Calculated properties

Formula & Space group & Case & Functional & Remark & Formation energy E_f [eV] \\
\hline
HfZrGe2As2 & P4mm & neutral arsenic vacancy (9-fold site), 24-atom supercell, referenced to the pure elements & PBEsol & - & 2.6 \\
RhP3 & Im-3 & neutral P-on-Rh antisite, 32-atom cell, Rh-rich & MACE-MPA-0 (machine-learned potential) & - & 3.5 \\
ordered Hf0.5Zr0.5V2 & F-43m & neutral vanadium vacancy, 24-atom supercell, referenced to the pure elements & PBEsol & - & 2.1 \\
YPtAs & P63/mmc & neutral interstitial arsenic, 36-atom supercell, referenced to the pure elements & rev-vdW-DF2 & doubtful: it includes the strain energy of another functional's geometry & 1.1 \\
Sn3TeSe3 & P21/m & neutral selenium antisite on the tin site (next to 4 Se and 2 Te), 28-atom supercell, referenced to the pure elements & PBEsol & - & 1.0 \\
MgRu2Ge2 & P4/mbm & neutral Mg-on-Ge antisite, 30-atom cell, from the pure elements & optB88-vdW & doubtful: it includes the strain energy of another functional's geometry & -0.3 \\
Mn3Ge & I4/mmm & neutral manganese antisite on the germanium site, 32-atom cell, Mn-rich growth conditions & WC & doubtful: it includes the strain energy of another functional's geometry & 0.1 \\
RhCu7 & Fm-3m & neutral rhodium antisite on the copper site (next to 12 Cu), 32-atom cell, Rh-rich growth conditions & PET-OMat-S (machine-learned potential) & - & 0.3 \\
LaCuO3 & P21/c & neutral lanthanum vacancy, 40-atom supercell, referenced to the pure elements & r2SCAN+D4 & - & 13.0 \\
Zr2MnZn & P4/mmm & neutral zinc vacancy, 32-atom supercell, referenced to the pure elements & MS-PBEl & doubtful: it includes the strain energy of another functional's geometry & 1.6 \\
Ga4Al2AsSb5 & P1 & neutral Ga vacancy (site 2 of 4), 36-atom cell, from the pure elements & PET-OMat-S (machine-learned potential) & - & 2.2 \\
B2AsP & P-4m2 & neutral B vacancy, 32-atom cell, from the pure elements & PBEsol & - & 3.0 \\
Ti3Bi & C2 & neutral titanium vacancy (8-fold site), 32-atom cell, Ti-rich growth conditions & HSE06 & doubtful: it includes the strain energy of another functional's geometry & 1.2 \\
GaAl5P2As4 & P3m1 & neutral gallium antisite on the aluminum site (site 5 of 5), 48-atom supercell, referenced to the pure elements & PET-OMat-S (machine-learned potential) & - & 0.4 \\
Ba2AgIn7 & P-4m2 & neutral In vacancy (site 3 of 5), 30-atom cell, from the pure elements & SOGGA & doubtful: it includes the strain energy of another functional's geometry & 1.0 \\
Fe2CoSn & F-43m & neutral cobalt antisite on the tin site, 32-atom supercell, referenced to the pure elements & r2SCAN & - & -0.6 \\